Calculated properties

Ti$_5$Si$_3$O [No. 193] by r²SCAN -> superconducting temperature at other mu star (0.10) 0.00 K, superconducting temperature at other mu star (0.16) 0.00 K